Simulation summary

| crystal | space group | theory | result |
|---|---|---|---|
| C$_6$H$_{14}$Mn$_2$N$_2$O$_{10}$P$_2$ | P2$_1$/c | r2SCAN+rVV10 | electron density of states mass 11 m_e; effective density of conduction states at 300 K 8.9e+20 per cm³; distance to the next conduction band of its spin 0.00 eV; hole mass 29 m_e; hole density of states mass 17 m_e; effective density of valence states at 300 K 1.8e+21 per cm³ |
| Rb2AgGdCl6 | Fm-3m | r2SCAN+rVV10 | electron density of states mass 25 m_e; effective density of conduction states at 300 K 3.1e+21 per cm³; distance to the next conduction band of its spin 0.07 eV; distance to the conduction bottom of the other spin 0.92 eV; hole mass 1.0 m_e; hole density of states mass 5.8 m_e |
| C$_6$H$_{14}$N$_4$S$_2$ | P-1 | r2SCAN+rVV10 | electron density of states mass 8.6 m_e; effective density of conduction states at 300 K 6.3e+20 per cm³; distance to the next conduction band 0.00 eV; hole density of states mass 19 m_e; effective density of valence states at 300 K 2.1e+21 per cm³; distance to the next valence band 0.03 eV |
| YAgTe2 | P-421m | r2SCAN+rVV10 | electron density of states mass 0.73 m_e; effective density of conduction states at 300 K 1.6e+19 per cm³; distance to the next conduction band 0.05 eV; hole mass 0.44 m_e; hole density of states mass 0.43 m_e; effective density of valence states at 300 K 7.2e+18 per cm³ |